freestanding (001)-oriented HfO2 thin film 6 cation layers thick, cut from the ferroelectric orthorhombic Pca2_1 phase, polar axis c, 1×2 cell, with 2 × (OH⁻ added on the positive face and H⁺ added on the negative face), doped with 1 La for Hf and 1 interstitial H per 52 Å² cell, dopants in the middle layers
functional: r2SCAN+rVV10
remark: not checked against measurements
mean effective coordination number (ECoN) of La: 6.1
avg. bond length (La): 2.372 angstrom
⟨q_Bader⟩ of La: 2.15 e
minimum La–H distance: 3.16 angstrom
average change in bond vectors far from the dopants: 0.13 angstrom